Simulation summary

compound & symmetry & theory & remark & result \\
\hline
LiAgPtF6 & P-31c & r²SCAN & - & electron mass (in the ab plane) 8.4 m_e; electron mass (along c) 2.5 m_e \\
Co2ZnAl & P4/mmm & r2SCAN + SOC & - & magnetic anisotropy constant 2.66 MJ/m³; magnetic anisotropy energy 0.39 meV per magnetic atom \\
C10H11NO3S & P-1 & r2SCAN+rVV10 & - & energy above hull 226 meV/atom; cohesive energy 4.82 eV/atom; density 1.56 g/cm³ \\
La2Au3Zn4Sn & P-4m2 & r²SCAN & - & elastic constant (C11) 107 GPa; elastic constant (C12) 73.3 GPa; elastic constant (C13) 84.5 GPa; elastic constant (C33) 114 GPa; elastic constant (C44) 31.7 GPa; elastic constant (C66) 12.9 GPa \\
Ta2Ru3Zn & P4/mmm & r²SCAN & - & unscreened plasma energy of free electrons 2.69 eV; least unscreened plasma energy over polarisations 0.75 eV; lowest plasmon 15.84 eV; sunlight absorbed by an opaque piece 45 %; daylight through a 10 nm film 14 %; width of hyperbolic range 0.00 eV \\
Zr10IrSb5 & I422 & r²SCAN & - & permittivity at 633 nm (ε1) -3.1; permittivity at 633 nm (ε2) 16 \\
LaPdAs & P63/mmc & r²SCAN & - & electrons per atom (filled shells, As 4s) 1.5; band centre from the Fermi level (filled shells, As 4s) -11.55 eV; electrons per atom (filled shells, As 4p) 3.8; band centre from the Fermi level (filled shells, As 4p) -3.43 eV \\
C14H21N3OS & P-1 & r2SCAN+rVV10 & - & distance to the next valence band 0.00 eV \\
BaSbI & Cmcm & r2SCAN+rVV10 & - & unscreened plasma energy of free electrons 4.35 eV; least unscreened plasma energy over polarisations 0.03 eV; lowest plasmon 2.33 eV; interband onset 0.44 eV; width of clear window above plasmon 0.00 eV; sunlight absorbed by an opaque piece 49 % \\
Cs3K2PuF9 & P-3m1 & r2SCAN+U & - & site moments (Pu) 3.50 μB \\
Ba2As & Cmce & r2SCAN+rVV10 & elastically unstable & density 3.78 g/cm³ \\
BiAlSe3 & Ama2 & r2SCAN+rVV10 shifted to the HSE06 gap & - & computed onset above band gap 0.34 eV; onset of direct absorption at 10 per μm 2.76 eV; direct absorption at 589 nm 0.00 per μm; efficiency of an ideal solar cell 0.5 μm thick by direct absorption 9.9 % \\
Rb2HPO4 & P21 & r2SCAN + SOC & - & valence spin splitting 0.00 meV; conduction spin splitting 0.00 meV \\
Ra4AsI5 & Immm & r2SCAN+rVV10 & - & electrons per atom (filled shells, As 4s) 1.8; band centre from the valence band top (filled shells, As 4s) -8.36 eV; electrons per atom (filled shells, As 4p) 5.0; band centre from the valence band top (filled shells, As 4p) -0.46 eV; electrons per atom (filled shells, I 5p) 5.8; band centre from the valence band top (filled shells, I 5p) -3.07 eV \\
CdCrSnS4 & Imma & r²SCAN & - & electrons per atom (filled shells, Sn 5p) 1.8; electrons per atom (filled shells, S 3p) 4.8; band centre from the Fermi level (filled shells, S 3p) -4.22 eV \\
Rb3Ba2USe6 & C2/m & r2SCAN+rVV10 & - & magnetic moment 0.0 μB/atom \\